r²SCAN gives a P-site vacancy neighboring a Cd-on-Ga substitution (V_P–Cd_Ga) in zinc-blende GaP (q = -2) a Bader partial charge q on one gallium atom lying 2.3 Å from the defect center of 0.44 e, an average Bader charge of 2 Ga atoms 2.5 Å from the defect center of 0.55 e, a Bader partial charge q on one phosphorus atom lying 3.1 Å from the defect center of -0.80 e, an average Bader charge of 2 P atoms 3.2 Å from the defect center of -0.80 e, an average Bader charge of 2 P atoms 3.7 Å from the defect center of -0.79 e and an average Bader charge of 2 P atoms 3.9 Å from the defect center of -0.81 e.